the gas-phase dissociative electron attachment e⁻ + SiF2(NEt2) → SiF(NEt2) + F⁻ | r²SCAN-D4//ωB97X-D3(BJ) (remark: not checked against measurements) | thermochemical threshold energy at 0 K: 1.45 eV
gas-phase dissociative ionization e⁻ + BMe2(SMe) → BMe(SMe) + CH3⁺ + 2 e⁻ | PBE0-D3(BJ)//ωB97X-D3(BJ) (remark: not checked against measurements) | thermochemical threshold energy at 0 K: 14.19 eV
appearance of Br⁺ from gaseous IrCl3Br under electron impact (co-products: IrCl3 + 2 e⁻) | PBE0-D3(BJ)//ωB97X-D3(BJ) (remark: not checked against measurements; includes a large, rough spin-orbit shift; a ground state's spin is unsure) | thermochemical threshold energy at 0 K: 13.63 eV
the gas-phase dissociative ionization e⁻ + Si(OH)(OEt)3 → Si(OEt)3 + OH⁺ + 2 e⁻ | r²SCAN-D4//ωB97X-D3(BJ) (remark: not checked against measurements) | thermochemical threshold energy at 0 K: 18.61 eV
gas-phase dissociative ionization e⁻ + Mo(NtBu)Me → Mo(NtBu)⁺ + CH3 + 2 e⁻ | r²SCAN-D4//ωB97X-D3(BJ) (remark: not checked against measurements) | thermochemical threshold energy at 0 K: 8.64 eV
gas-phase dissociative electron attachment e⁻ + HfEt(NMe2) → HfEt + NMe2⁻ | r²SCAN-D4//ωB97X-D3(BJ) (remark: not checked against measurements; the spin-orbit correction may lower a closed shell slightly too much) | thermochemical threshold energy at 0 K: 3.52 eV
gas-phase ion-pair formation e⁻ + NsBu2 → CH3CHNCH(CH3)CH2CH3⁺ + C2H5⁻ + e⁻, parent molecule: di-sec-butylaminyl radical | ωB97M-V//ωB97X-D3(BJ) (remark: not checked against measurements) | thermochemical threshold energy at 0 K: 9.41 eV
gas-phase dissociative electron attachment e⁻ + WF6(NMe3) → WF5(NMe3) + F⁻ | PBE0-D3(BJ)//ωB97X-D3(BJ) (remark: not checked against measurements) | thermochemical threshold energy at 0 K: 0.50 eV
reaction RhH(CO)(g) + e⁻ → RhH(g) + CO⁺(g) + 2e⁻ | CCSD(T)//ωB97X-D3(BJ) (remark: not checked against measurements; some of this molecule's thresholds have a large triples correction) | thermochemical threshold energy at 0 K: 16.14 eV
gas-phase ion-pair formation e⁻ + ZnMe(SiMe3) → Zn(SiMe3)⁺ + CH3⁻ + e⁻ | ωB97M-V//ωB97X-D3(BJ) (remark: not checked against measurements) | thermochemical threshold energy at 0 K: 8.82 eV
the gas-phase dissociative electron attachment e⁻ + ZnMe(NSi2H6) → Zn(NSi2H6) + CH3⁻ | PBE0-D3(BJ)//ωB97X-D3(BJ) (remark: not checked against measurements) | thermochemical threshold energy at 0 K: 3.23 eV
gas-phase DI channel e⁻ + NbOBr → 2e⁻ + NbO⁺ + Br | ωB97M-V//ωB97X-D3(BJ) (remark: not checked against measurements) | thermochemical threshold energy at 0 K: 10.85 eV
gas-phase dissociative ionization e⁻ + YCl3(SMe2) → YCl2(SMe2)⁺ + Cl + 2 e⁻ | r²SCAN-D4//ωB97X-D3(BJ) (remark: not checked against measurements) | thermochemical threshold energy at 0 K: 11.08 eV
gas-phase dissociative electron attachment e⁻ + Rh(acac)(C2H4)2 → Rh(C2H4)2 + acac⁻, acac: acetylacetonato | r²SCAN-D4//ωB97X-D3(BJ) (remark: not checked against measurements) | thermochemical threshold energy at 0 K: 1.19 eV
gas-phase dissociative ionization e⁻ + Si(nPr) → Si⁺ + nPr + 2 e⁻ | CCSD(T)//ωB97X-D3(BJ) (remark: not checked against measurements) | thermochemical threshold energy at 0 K: 10.92 eV
electron-impact ion-pair formation from gas-phase PH2(SiH3) giving rearranged PH(SiH3)⁺ and H⁻ | r²SCAN-D4//ωB97X-D3(BJ) (remark: not checked against measurements) | thermochemical threshold energy at 0 K: 10.46 eV
Zr⁻ production from gas-phase ZrBr by electron attachment with Br atom loss | CCSD(T)//ωB97X-D3(BJ) (remark: not checked against measurements; includes a large, rough spin-orbit shift; a ground state's spin is unsure; an atom's spin-orbit lowering may be too small) | thermochemical threshold energy at 0 K: 3.51 eV
gas-phase dissociative electron attachment e⁻ + TiCpF → TiF + Cp⁻ | CCSD(T)//ωB97X-D3(BJ) (remark: not checked against measurements) | thermochemical threshold energy at 0 K: 2.89 eV
gas-phase dissociative electron attachment e⁻ + ZrF4(SMe2) → ZrF4⁻ + Me2S | ωB97M-V//ωB97X-D3(BJ) (remark: not checked against measurements) | thermochemical threshold energy at 0 K: 0.16 eV
the gas-phase ion-pair formation e⁻ + Ga(NH2) → Ga⁺ + NH2⁻ + e⁻ | CCSD(T)//ωB97X-D3(BJ) (remark: not checked against measurements) | thermochemical threshold energy at 0 K: 8.95 eV
gas-phase DI channel e⁻ + AsOBr2 → 2e⁻ + AsBr2⁺ + O | PBE0-D3(BJ)//ωB97X-D3(BJ) (remark: not checked against measurements) | thermochemical threshold energy at 0 K: 11.71 eV
gas-phase DI channel e⁻ + GaH(AsH3) → 2e⁻ + Ga(AsH3)⁺ + H | r²SCAN-D4//ωB97X-D3(BJ) (remark: not checked against measurements) | thermochemical threshold energy at 0 K: 8.30 eV
gas-phase dissociative electron attachment e⁻ + SnH3(iPr) → SnH2(iPr)⁻ + H | PBE0-D3(BJ)//ωB97X-D3(BJ) (remark: not checked against measurements) | thermochemical threshold energy at 0 K: 1.36 eV
reaction Ir(SiH3)(CO)2(g) + e⁻ → Ir(CO)2(g) + SiH3⁺(g) + 2e⁻ | PBE0-D3(BJ)//ωB97X-D3(BJ) (remark: not checked against measurements; includes a large, rough spin-orbit shift) | thermochemical threshold energy at 0 K: 11.03 eV
the gas-phase dissociative ionization e⁻ + CoCp(C2H4)2 → CoCp(C2H4) + C2H4⁺ + 2 e⁻ | ωB97M-V//ωB97X-D3(BJ) (remark: not checked against measurements; the double hybrid and the other functionals disagree) | thermochemical threshold energy at 0 K: 10.65 eV
ion-pair production in the gas phase (e + SnH2Cl2 → SnHCl2⁺ + H⁻ + e) | r²SCAN-D4//ωB97X-D3(BJ) (remark: not checked against measurements) | thermochemical threshold energy at 0 K: 10.53 eV
ion-pair production in the gas phase (e + FeOBr → FeBr⁺ + O⁻ + e) | CCSD(T)//ωB97X-D3(BJ) (remark: not checked against measurements; some of this molecule's thresholds have a large triples correction) | thermochemical threshold energy at 0 K: 11.34 eV
appearance of Cl⁺ from gaseous GeCl3(NC4H8) under electron impact (co-products: GeCl2(NC4H8) + 2 e⁻), ligand: pyrrolidino | PBE0-D3(BJ)//ωB97X-D3(BJ) (remark: not checked against measurements) | thermochemical threshold energy at 0 K: 16.69 eV
gas-phase dissociative electron attachment e⁻ + GeH3(NMe2) → GeH3⁻ + NMe2 | CCSD(T)//ωB97X-D3(BJ) (remark: not checked against measurements) | thermochemical threshold energy at 0 K: 1.48 eV
gas-phase dissociative electron attachment e⁻ + CH3C≡CH → CH3CC⁻ + H, parent molecule: propyne | CCSD(T)//ωB97X-D3(BJ) (remark: not checked against measurements) | thermochemical threshold energy at 0 K: 2.94 eV
dissociative attachment process e + InCl3 → Cl⁻ + InCl2 in the gas phase | ωB97M-V//ωB97X-D3(BJ) (remark: not checked against measurements) | thermochemical threshold energy at 0 K: 0.10 eV
C2F3⁺ + CF2 + 2e⁻ channel in electron ionization of gas-phase CF2CFCF2, parent molecule: pentafluoroallyl radical | B2GP-PLYP-D3(BJ)//ωB97X-D3(BJ) (remark: not checked against measurements; a ground state's spin is unsure) | thermochemical threshold energy at 0 K: 13.22 eV